Simulation summary

At the r²SCAN level, ScFe$_4$In (space group #216) shows a bulk modulus B of 108 GPa.
According to r²SCAN, LaCu$_6$Al$_6$ (space group #71) has a volume-normalized absorption cross section of a small nanosphere in water (400–700 nm) of 13 μm²/μm³ and a volume-normalized absorption cross section of a small nanosphere in water (700–1350 nm) of 5.0 μm²/μm³.
According to r²SCAN, TaMnRhPt (space group #47) has a single-crystal elastic constant C44 of 128 GPa, a single-crystal elastic constant C55 of 119 GPa and a single-crystal elastic constant C66 of 130 GPa.
At the r²SCAN level, Sc$_2$Pt$_4$InGe (space group #38) shows an unscreened plasma energy of the conduction electrons of 3.26 eV, a minimum Drude plasma frequency over polarization directions of 2.30 eV, a lowest plasmon frequency of 12.40 eV, an opaque-surface solar absorptance α$_{sol}$ of 47 %, a daylight transmittance of a 10 nm film of 28 % and a width of the photon-energy range with hyperbolic dispersion of 0.10 eV.
At the r²SCAN level, Ti$_6$RhGe$_2$ (space group #189) shows a Ti-3d N(E$_F$) per eV per Ti atom of 0.67, a Rh-4d N(E$_F$) per eV per Rh atom of 0.21, a Ge-4s N(E$_F$) per eV per Ge atom of 0.007 and a Ge-4p N(E$_F$) per eV per Ge atom of 0.15.
According to r²SCAN, NbMnIr2 (space group P4/mmm) has an absolute local spin moment on Mn including SOC of 3.40 μB.
According to r²SCAN+rVV10, K$_4$BeBi$_2$ (space group #166) has a density-of-states mass of conduction electrons of 0.23 m_0, an electron effective density of states (Nc) at 300 K of 2.7e+18 per cm³, an energy separation to the next conduction band of 1.78 eV, an effective hole mass of 3.9 m_0, a DOS effective mass m*$_{DOS}$ (holes) of 12 m_0 and an effective valence band density of states (300 K) of 1e+21 per cm³.
At the r²SCAN level, V$_2$Ni$_6$Pt (space group #12) shows a net magnetic moment μ of 0.0 μB per atom.
At the r²SCAN level, Ta$_2$V$_4$Ge$_3$N$_3$ (space group #15) shows a per-atom electron population of the occupied Ge(4p) states of 2.9, a mean energy of the filled germanium 4p states measured from the Fermi level of -4.01 eV, a per-atom electron population of the occupied N(2p) states of 4.1 and a mean energy of the filled nitrogen 2p states measured from the Fermi level of -6.69 eV.
At the r²SCAN+U level, Co$_2$CrV$_3$(PO$_4$)$_6$ (space group #1) shows a shear modulus μ of 50.5 GPa, an E of 136 GPa, a Poisson ratio of 0.35, a crystallographic density D$_x$ of 3.47 g/cm³, a bulk modulus B of 150 GPa and a universal anisotropy factor A$_U$ of 1.0.
According to r²SCAN, orthorhombic barium germanate has a CBM effective mass of 0.44 m_0.
According to r²SCAN+rVV10, SrPdPtBi$_2$ (space group #11) (remark: metallic, and in good metals electrons carry most of the heat) has a Pugh's ratio B/G of 4.88, a speed of sound (longitudinal) of 3.11 km s⁻¹, a shear-wave speed c$_s$ of 1.25 km s⁻¹, an average sound velocity of 1.41 km s⁻¹, a Debye temp. of 143 K and a κ$_{min}$ of 0.36 W/mK.
According to r²SCAN+rVV10 shifted to the HSE06 gap, C$_{35}$H$_{27}$N$_3$O$_2$ (space group #5) has a direct absorption edge (α = 1 μm⁻¹) of 4.25 eV, a calculated absorption edge offset above E$_g$ of 0.06 eV, a direct absorption edge (α = 10 μm⁻¹) of 4.40 eV, an absorption coefficient at 589 nm from direct transitions of 0.00 per μm and a maximum theoretical PV efficiency for a 0.5-micrometer-thick absorber (direct absorption only) of 0.0 %.
According to r²SCAN, La$_4$Al$_3$Sn (space group #25) has a distance between nearest aluminum atoms of 2.68 Å, a nearest-neighbour Al–Sn distance of 2.78 Å, a nearest-neighbour La–Al distance of 3.33 Å and a nearest-neighbour La–Sn distance of 3.33 Å.
At the r²SCAN+U+rVV10 level, Cs$_5$CrCl$_8$ (space group #65) shows a hole mass parallel to the c-axis of 3.5 m_0, a m$_h$* along b of 12 m_0 and a hole effective mass along the a axis of 27 m_0.
At the r²SCAN shifted to the HSE06 gap level, LiBa$_2$Ge$_3$ (space group #70) shows a calculated absorption edge offset above E$_g$ of 0.04 eV, a direct absorption edge (α = 10 μm⁻¹) of 0.78 eV, an absorption coefficient at 589 nm from direct transitions of 33 per μm and a maximum theoretical PV efficiency for a 0.5-micrometer-thick absorber (direct absorption only) of 2.6 %.
At the r²SCAN level, K$_4$PuF$_{10}$ (space group #87) shows a nearest-neighbour Pu–F distance of 2.16 Å and a nearest-neighbour K–F distance of 2.61 Å.
According to r²SCAN, EuAu$_3$ (space group #63) has an average QTAIM atomic volume of Eu of 19.0 Å3 and an average QTAIM atomic volume of Au of 23.0 Å3.
At the r²SCAN level, YScS (space group P3m1) shows a wavelength of the dip in R(λ) of 680 nm and a reflectance at the dip of 38 %.
According to r²SCAN, Ti4ScBiBa4O15 (space group Cmmm, No. 65) has a calculated E$_g$ of 2.4 eV.
According to r²SCAN, Hf$_2$Ru$_5$GeB$_2$ (space group #127) has an interband imaginary permittivity ε″ at 3 eV of 20 and an interband imaginary permittivity ε″ at 5 eV of 13.
At the r²SCAN+U level, Bi$_{12}$MnO$_{20}$ (space group #5) shows a Pugh's ratio B/G of 1.83, a speed of sound (longitudinal) of 3.27 km s⁻¹, a shear-wave speed c$_s$ of 1.84 km s⁻¹, an average sound velocity of 2.05 km s⁻¹, a Debye temp. of 241 K and a κ$_{min}$ of 0.61 W/mK.
According to r²SCAN, Zr6AlN (space group R-3) has a shear modulus μ of 44.4 GPa, an E of 118 GPa, a Poisson ratio of 0.33, a crystallographic density D$_x$ of 6.10 g/cm³, a bulk modulus B of 112 GPa and a universal anisotropy factor A$_U$ of 1.2.
At the HSE level, LiSr$_2$OsN$_4$ (space group #11) shows a calculated E$_g$^dir of 0.86 eV.